Formula	Symmetry	System	Method	Remark	Surface energy [J/m²]
MgZn7Se8	F-43m	(100) surface	DFT-r2SCAN	-	0.57
(2 0 1) Pd4YSi2 surface	No. 136	-	DFT-r2SCAN	-	1.52
(0 1 0) CsI7 surface	No. 63	-	r2SCAN+rVV10	perhaps lowered by a distortion	0.12
(1 1 0) inverse spinel Fe2NiO4 surface	No. 74	-	DFT-r2SCAN	-	1.45
Sb2SiS4	R-3m	(10-17) surface	r2SCAN+rVV10	perhaps lowered by a distortion	0.18
AgZnInTe3	Cm	(51-2) surface	DFT-r2SCAN	-	0.29
(1 1 0) NiNdSb surface	No. 216	no spin	DFT-r2SCAN	-	1.21
FeAs2	Pnnm	(110) surface, no spin	DFT-r2SCAN	-	1.66
(10-14) Sc2AsTe surface	No. 166	-	r2SCAN+rVV10	-	0.74
Rb2Te3	Pnma	(101) surface	r2SCAN+rVV10	-	0.25
(1 1 6) Zn12Mg3SrTe16 surface	No. 119	-	DFT-r2SCAN	-	0.45
(11-20) K3SbSeS3 surface	No. 161	-	DFT-r2SCAN	-	0.24
(0 0 1) Sn4Zr3Sb2 surface	No. 5	-	DFT-r2SCAN	-	1.17
(0001) ReNa2O3 surface	No. 193	-	DFT-r2SCAN	-	0.61
BaMg(CO3)2	R-3c	(01-18) surface	r2SCAN+rVV10	-	0.57
(2 0 -1) HgCu2GeTeSe3 surface	No. 8	-	r2SCAN+rVV10	-	0.53